Simulation summary

Crystal; Theory; Valence-band edge of the film above that of the substrate [eV]; Conduction-band edge of the film above that of the substrate [eV]
film of MgO(100) on Ag3AsS3(11-20); r²SCAN+rVV10 with HSE06 band edges; -2.06; 2.86
film of ZrSiO4(100) on Ba2PbO4(110); r²SCAN+rVV10 with HSE06 band edges; -1.92; 2.16
film of ThOTe(001) on LiF(100); r²SCAN+rVV10 with HSE06 band edges; 4.12; -7.19
film of Lu2O3(100) on ZnPdF6(01-12); r²SCAN+rVV10 with HSE06 band edges; 2.23; 4.04
Fm-3m ZrO2(111) on 4H SiC(0001)A; r²SCAN+rVV10 with HSE06 band edges; -1.13; 0.722
film of Ge4As2Te7(0001) on BaSe3(101); r²SCAN+rVV10 with HSE06 band edges; 0.815; -0.878
P63/mmc Sc2O2S(0001) on Pnma LaYO3(110); r²SCAN+rVV10 with HSE06 band edges; 1.43; -1.68
Pnma GeS(001) on P21/c Ba3As14(010), fit 2; r²SCAN+rVV10 with HSE06 band edges; 0.287; 0.217